First-principles data

r2SCAN molecular dynamics gives the recoil ejection of F from the surface of initially clean Ge(100)-p(2×2) (asymmetric dimers) with 4.7 HF/nm² added (5.554 eV F recoil perpendicular to and away from the surface, outermost site, 1 F–Ge surface bond, cell area 1.28 nm², 0 K, one run) a PE gain (t = 7.55 fs) of 1.48 eV, a PE gain (t = 16.39 fs) of 2.89 eV, a PE gain (t = 26.89 fs) of 3.73 eV, a PE gain (t = 40.39 fs) of 4.21 eV and a PE gain (t = 55.39 fs) of 4.46 eV.
HSE06 on r2SCAN+rVV10 geometries predicts that 2H-MoSe2 (P63/mmc) with 6.25% of the Se atoms replaced by Te (2.0×10²¹ cm⁻³) (neutral dopants periodically arranged in the layered bulk, cell fixed to the undoped r2SCAN+rVV10 one, spin-orbit interaction omitted) (remark: not checked against measurements) has a zone-folding-corrected conduction-band group velocity relative to the undoped band's, at the Fermi level that one electron per dopant would give of 1.01, a spectral weight of the unfolded conduction band at the level corresponding to one electron per dopant of 97 %, a tellurium admixture in the conduction band at the level reached if each dopant gave one electron of 2.0 % and a replaced-atom character of the undoped conduction band at the energy corresponding to a filling of one electron per dopant of 1.0 %.
ωB97M-V//r2SCAN+rVV10 gives the reaction N-H* + N-Si(SiCl3)Cl2* → (N)2Si(SiCl3)Cl* + HCl (later ligand exchange; following N-H* + Si2Cl6 → N-Si(SiCl3)Cl2* + HCl; the grafted Si is bonded to one NH of the surface; SiCl3 = trichlorosilyl) on β-phase Si3N4(0001) with surface group densities of 6.0 nm⁻² (NH2) and 6.0 nm⁻² (NH) (slab model with a 1.50 nm² lateral cell) (remark: r2SCAN+rVV10 missed its lab check on barriers; may be largely strain; other bonds change too; the path ends above the lowest product, and the step's own rise may be far lower; the saddle may be that of another motion) a max(E_j − E_i) over all states i and later states j of the reaction path, including the desorbed state of 1.78 eV.
HSE06 on r2SCAN geometries predicts that an O atom (bonded to 2 Ga and 1 Zn; 2.83 Å from the defect) at an O vacancy holding two H (charge +2; as one H on metal and a hydroxyl; the missing O was bonded to 1 In, 1 Ga and 2 Zn; nearest metals Ga at 1.9 Å, Zn at 2.0 Å, In at 2.6 Å, Ga at 3.3 Å and Zn at 3.5 Å) in a-InGaZnO (In:Ga:Zn = 1:1:4) (remark: such values missed their lab check; a learned potential made the glass; the structure isn't a minimum in HSE06; the sign means little, as η is near 1) has a ¹⁷O QCC (C_Q) of 4.17 MHz.